Simulation summary

orthorhombic MgTe2Zn (Pmn2_1), light: 450, lifetime: 1, gap: G0W0, bands: semilocal; AMSET (on r²SCAN's bands); μ_n in the cell 325.9 cm2/V·s; hole mobility in the cell 38.4 cm2/V·s
NaV3O7 (Pnma); r²SCAN; cell volume per atom 12.5 Å3/atom
monoclinic GeRbS3Tl (C2/m); HSE; computed band gap E_g 2.55 eV
Sc3Ge2S (Immm); r²SCAN; cell volume per atom 19.9 Å3/atom
orthorhombic B2Fe5Y (Immm); r²SCAN; modulus of elasticity in shear 102 GPa; Young modulus 256 GPa
tetragonal S4SeZn5 (I-4m2); derived from the RPA on formation and cohesion (on r²SCAN's orbitals); RPA heat of formation per unit mass 1.798 kJ/g
monoclinic AsRb2S3 (P2_1/c); diffusion Monte Carlo on cohesion (with LDA's fixed nodes); atomisation energy per atom calculated with diffusion QMC 3.082 eV atom⁻¹
tetragonal Al2SeSi (I-42d); HSE; computed band gap E_g 1.78 eV
tetragonal In2P4SnZn (I-42m); r²SCAN+rVV10; compression modulus 73 GPa
LiSiB (P63mc); diffusion Monte Carlo on cohesion (with LDA's fixed nodes); atomisation energy per atom calculated with diffusion QMC 4.182 eV atom⁻¹
chalcopyrite CdGeAs2 (I-42d); r²SCAN+rVV10; E_rel (α-NaFeO2 type) 206 meV atom⁻¹
E-phase NiSiTi; PBEsol+DMFT at 600 K with a fixed double counting, paramagnetic; DMFT bandgap E_g in the PM phase 0.0 eV; equal-time local moment from DMFT 1.628 μB; long-lived local magnetic moment (DMFT) 0.09 μB